Calculated properties

Task: estimate the r2SCAN+U result for barium scandium molybdenum oxide (Ba2ScMoO6) [#136].
Answer: m(Mo) 0.53 Bohr magnetons

Task: estimate the r2SCAN+U result for copper manganese oxide (CuMn2O5) [#15].
Answer: net magnetic moment μ 0.62 μB per atom

Task: estimate the r²SCAN result for Cu3Ag2Au3 [Immm].
Answer: mean Bader charge on copper atoms 0.33 e, mean Bader charge on silver atoms 0.08 e and mean Bader charge on gold atoms -0.38 e

Q: What does r²SCAN give for yttrium tin carbide (Y5Sn3C) [#193]?
A: The m(C) is 0.04 Bohr magnetons.